Calculated properties

crystal; space group; case; method; remark; result
Mn adatom at a close-packed Ag(100) step; -; -; RPBE; the same calculation in r2SCAN+rVV10 missed its lab check on metal adatoms; E_ads(step foot) relative to the gas-phase atom (negative = exothermic) -1.972 eV
alpha-Al2O3; R-3c; Hf on Al's site next to Zn on Al's site, in its lowest form at each charge; HSE06 hybrid DFT; "the supercell may bias an open shell's anisotropy; not checked against measurements"; "change in defect formation energy at -1.5% volumetric strain under hydrostatic deformation, charge state +1, Fermi level at the VBM 365 meV; change in defect formation energy at +1.5% volumetric strain under hydrostatic deformation, charge state +1, Fermi level at the VBM -357 meV; change in defect formation energy at -2% biaxial strain in the (001) plane for charge state +1, with the Fermi level at the VBM 881 meV; change in defect formation energy at +2% biaxial strain in the (001) plane for charge state +1, with the Fermi level at the VBM -638 meV; E_form(ε = -1%) − E_form(ε = 0), uniaxial σ ∥ [100], q = +1, E_F = E_V, lowest-energy orientation 122 meV; E_form(ε = +1%) − E_form(ε = 0), uniaxial σ ∥ [100], q = +1, E_F = E_V, lowest-energy orientation -139 meV"